Calculated properties

Crystal, Case, Method, Remark, Shift of the vacuum level by the adsorbate (relative to the adsorbate-free surface) [eV]
"fluorinated monoclinic HfO2(001), with 7.6 bridging F per nm²", "intact adsorbed O3, coverage 0.95 per nm²", r2SCAN on r2SCAN+rVV10 geometries, "one of several forms of this termination; the surface is metastable, as it has a lower form", -0.37
Si0.5Ge0.5(100)-(2×1):H with one H per dimer atom, "adsorbed product of the step Si-H* + ZrCl4 → Si-ZrCl3* + HCl, surface coverage 0.82 nm⁻²", r2SCAN on r2SCAN+rVV10 geometries, one random arrangement of the alloy; the product may have lower forms, 0.16
F/AlN(0001) at θ = 0.75 F per surface Al, "intact adsorbed HF, surface coverage 1.00 nm⁻²", r2SCAN on r2SCAN+rVV10 geometries, "the slab has an unscreened polarization field; partly dissociated, with a bond stretched by over 18%; a bond of the surface opens", 0.60
"hydroxylated bixbyite In2O3(111), with 3.4 bridging OH per nm²", "adsorbed product of the step O-GaEt2* + H2O → O-GaEt(OH)* + C2H6 (earlier: GaEt3 binds at O-H and loses Et as C2H6), coverage 0.56 per nm²", r2SCAN on r2SCAN+rVV10 geometries, the product may have lower forms, 0.28
"silylated SiO2 (α-cristobalite, (101) face) with 2.4 –OSi(CH₃)₃ and 2.4 residual OH per nm²", "intact adsorbed H2O2, surface coverage 0.61 nm⁻²", r2SCAN on r2SCAN+rVV10 geometries, "one of several forms of this termination; at best metastable, as a reacted form is lower", 0.16
hydroxylated (1-102) surface of α-Al2O3 with OH coverages of 4.1 nm⁻² (terminal) and 4.1 nm⁻² (bridging), "reacted SiCl4 (split into Cl3Si (on O) and Cl (on Al)), surface coverage 0.82 nm⁻²", r2SCAN on r2SCAN+rVV10 geometries, other products may be lower, 0.04
surface-hydroxylated m-ZrO2(-111) (4.5 OH_br/nm²), "intact adsorbed AlEt3, surface coverage 0.75 nm⁻²", r2SCAN on r2SCAN+rVV10 geometries, a bond of the surface opens, 0.47